DFT results

[HSE06] B6TeO12 [R-3]: calculated least direct gap = 6.11 eV, calculated band gap with spin-orbit coupling = 6.12 eV
[r2SCAN] NaBC [Cmce]: volume = 10.3 Å³/atom
[r2SCAN+rVV10] Na2Ba3O4 [P-3m1, trigonal]: density = 5.21 g/cm³, energy above competing phases = 58 meV/atom, cohesive energy = 4.55 eV/atom
[r2SCAN+U] MgFe2O3 [P-1, triclinic], neutral vacant Fe site: change of the net moment by a vacancy = 2 μB
[r2SCAN+rVV10] Cs6HfTeF8 [Fm-3m, cubic]: energy of formation = -3.07 eV/atom
[r2SCAN] Nb11WSi11B [Amm2, orthorhombic], (231) facet: surface energy = 1.47 J/m2
[r2SCAN+D4] tantalum triselenide [P21/m, monoclinic], (10-2) facet: work function = 5.31 eV
[r2SCAN] TiGeF6 [R3, rhombohedral]: bulk modulus = 11 GPa
[r2SCAN] Ga3VO7 [R3m, rhombohedral], neutral vacant O site: change of the net moment by a vacancy = 0.00 μB
[r2SCAN+U] Cu3Ge2Nb2O12 [Pn-3, cubic], (100) facet: surface energy = 1.35 J/m2
[r2SCAN+rVV10] MgZnAs2 [P212121, orthorhombic]: net moment = 0.00 μB/atom
[r2SCAN+U] CaNi4O8 [R-3m, rhombohedral]: energy of formation = -1.27 eV/atom
[r2SCAN] SrGe4O9 [P321, trigonal], (10-10) facet: surface energy = 1.15 J/m2
[r2SCAN] Ta2NiPt3 [Pmmm, orthorhombic], neutral vacant Ni site: change of the net moment by a vacancy = 0.00 μB
[r2SCAN] Sr3Ta2O7 [Cmcm, orthorhombic]: energy of formation = -3.10 eV/atom
[r2SCAN] thorium molybdate [P21/c, monoclinic], (010) facet (remark: perhaps lowered by a distortion): surface energy = 0.51 J/m2
[G0W0 with spin-orbit coupling] KNb2Cl9 [P63/mmc, hexagonal]: calculated band gap = 2.06 eV
[r2SCAN] FeNi3 [P63/mmc]: density = 8.89 g/cm³, energy above competing phases = 21 meV/atom, cohesive energy = 4.76 eV/atom, states at Fermi level = 0.65 per eV per atom
[HSEsol] BaLuHO2 [Imma, orthorhombic]: calculated band gap = 4.00 eV
[r2SCAN] Zr7ReB16 [P6/mmm, hexagonal]: bulk modulus = 252 GPa
[r2SCAN+rVV10] Rb2SrB3CN2 [C2, monoclinic]: shear modulus = 24 GPa, Young's modulus = 61 GPa
[r2SCAN+rVV10] CdZnS2 [R32, rhombohedral], (12-32) facet: surface energy = 0.38 J/m2
[r2SCAN] CaY4W2O12 [C2/m, monoclinic]: energy of formation = -3.30 eV/atom
[RPBE] Na2PdPtIn [P3m1, trigonal], (0001) facet (remark: on the second side of (0001), C next to Pt, O to In and Na): barrier to splitting gaseous CO2 in RPBE = 0.83 eV, barrier to splitting adsorbed CO2 in RPBE = 1.78 eV, transition-state energy for splitting CO2 in RPBE = 0.83 eV